- hexagonal AgAuAl₂O₄(112̄0) (space group P6̄m2, no. 187), slab thickness = 7.2 Å: vdW-DF-C09 valence band maximum below the vacuum level 4.66 eV
- La3In3Ga (space group P-1), neutral In-on-Ga antisite, 28-atom cell: WC average DOS within approximately ±0.4 eV of the Fermi level 0.928 states/eV per atom
- trigonal NiHf (space group P31m, no. 157): OFR2 calculated bandgap 0.00 eV
- tetragonal BaSrMnO₄ (space group I4mm, no. 107): r²SCAN+rVV10 maximum spin magnetic moment on a single atom 2.578 μ_B
- monoclinic Cu₂HgIn₂S₅(010) (space group Cm, no. 8), slab thickness = 3.9 Å: HISS conduction band minimum below the vacuum level 3.73 eV
- orthorhombic La₂HfO₅ (space group Cmcm, no. 63), neutral Hᵢ, 48 atoms per supercell: r²SCAN calculated maximum bandgap in the neighbourhood of the Fermi energy 3.372 eV, calculated energy gap between occupied and unoccupied states 0.276 eV
- monoclinic La₂WO₆ (space group P2₁/c, no. 14), Cl(O) (site 2 of 3), with 8.33% chlorine: HSE06 lattice parameter along the a axis 5.741 Å, length of lattice vector b 6.274 Å, c lattice constant 9.441 Å, average distance from the impurity site to its closest neighbour 2.842 Å, relative variation of the volume per atom 5.129 %
- monoclinic Fe₄Pt₂Pd₃(100) (space group C2/m, no. 12), slab thickness = 12.0 Å: r²SCAN E_vac − EF 4.45 eV
- tetragonal Pb₂CdSnTe₄(110) (space group P4mm, no. 99), slab thickness = 15.8 Å: BEEF-vdW (remark: doubtful: it includes the strain energy of another functional's geometry) γ_surf 0.22 J m⁻²
- rhombohedral Ir₃Al₄ (space group R3̄m, no. 166), neutral V(Al) (13-fold site), 28 atoms per supercell: rev-vdW-DF2 average DOS within approximately ±0.4 eV of the Fermi level 0.428 states/eV per atom
- trigonal In₂SnSiO₆ (space group P31m, no. 157): HLE16 average electron effective mass 0.29 m0
- monoclinic In₇GaAs₇Sb (space group Cm, no. 8), Cd(In) (site 1 of 5), 1 of 14 replaced: PBEsol substitution energy E_sub 0.63 eV
- tetragonal ordered Mg₀.₂₅Cd₀.₇₅Te (space group I4̄2m, no. 121): HSE06 calculated maximum bandgap in the neighbourhood of the Fermi energy 1.984 eV, calculated energy gap between occupied and unoccupied states 1.984 eV
- monoclinic ordered PbS₀.₂Te₀.₈(100) (space group C2/m, no. 12), slab thickness = 12.9 Å: PBEsol γ_surf 0.37 J m⁻²
- orthorhombic Ni₂Co₅CuAl₈ (space group Amm2, no. 38): PBEsol average volume per atom 11.6 A^3/atom
- triclinic Sc₆Al₂PO₁₁ (space group P1, no. 1), distant pair: HSE06 (remark: doubtful: the reference from which the result counts may be unsound) pair interaction energy E_int (negative values indicate attraction) -0.102 eV
- rhombohedral MnCo₃(0001) (space group R3̄m, no. 166), slab thickness = 3.9 Å: HSE06 (remark: doubtful: it includes the strain energy of another functional's geometry) γ_surf 1.30 J m⁻²
- monoclinic SnTiF₆ (space group C2/c, no. 15), neutral Sn(Ti), 48-atom supercell, referenced to the pure elements: HSE06 (remark: doubtful: it includes the strain energy of another functional's geometry) formation enthalpy 5.09 eV
- tetragonal Zr₄CoPt (space group I422, no. 97): r²SCAN+rVV10 average volume per atom 19.1 A^3/atom
- VMnCoSi (space group F-43m), (110) surface, 5.9 Å film: r²SCAN (remark: doubtful) average DOS within approximately ±0.2 eV of the Fermi level 0.714 states/eV per atom, spin polarisation near the Fermi level -32.04 %, maximum spin magnetic moment on a single atom 2.689 μ_B
- monoclinic Sc₃SiTe₂ (space group C2/m, no. 12): TASK average DOS within approximately ±0.4 eV of the Fermi level 0.388 states/eV per atom
- monoclinic Cu₃AgHg₂Sn₂Te₈ (space group C2, no. 5): PET-MAD-S 1.6 (machine-learned potential) formation energy per atom -0.19 eV/atom
- rhombohedral Mo₂CoNiSi₂(112̄0) (space group R3m, no. 160), slab thickness = 3.9 Å: HSE12s (remark: doubtful: it includes the strain energy of another functional's geometry) γ_surf 2.13 J m⁻²
- orthorhombic ordered Sn₀.₆Ge₀.₄ (space group Imma, no. 74): GFN1-xTB (tight binding) compression modulus 64 GPa
- monoclinic lanthanum orthotantalate, Cd(La), 1 of 4 replaced: optPBE-vdW net spin magnetisation per cell 0.999 μ_B, maximum spin magnetic moment on a single atom 0.137 μ_B
- Nb2Ti3C5 (space group C2/m), (100) surface, 13.3 Å film: r²SCAN average DOS within approximately ±0.2 eV of the Fermi level 0.299 states/eV per atom
- monoclinic CsK₂NaAu₂As₂ (space group Pm, no. 6): HSE06 (remark: doubtful: the cell and its end members may not have kept one structure) K₃NaAu₂As₂–Cs₃NaAu₂As₂ mixing energy (Pm endmembers as reference) 15.96 meV/atom
- tetragonal CaRhP (space group I4₁md, no. 109): PET-MAD-S 1.6 (machine-learned potential) compression modulus 112 GPa
- Cu11Ga3 (space group Pm), Si substituting for Ga (site 1 of 2), 1 in 6: r²SCAN lattice parameter along the a axis 4.447 Å, length of lattice vector b 4.179 Å, c lattice constant 9.268 Å, average of the 12 shortest interatomic distances from the doping site 2.540 Å, relative variation of the volume per atom -0.593 %
- trigonal Ca₂IrZn₆ (space group P3̄m1, no. 164): PET-OMat-S (machine-learned potential) average volume per atom 18.5 A^3/atom
- tetragonal PtNi₃Al₄(100) (space group I4/mmm, no. 139), slab thickness = 4.1 Å: HSE06 average DOS within approximately ±0.2 eV of the Fermi level 0.440 states/eV per atom
- Pt5Cu4 (space group I4/mmm), (110) surface, 11.4 Å film: r²SCAN average DOS within approximately ±0.2 eV of the Fermi level 0.891 states/eV per atom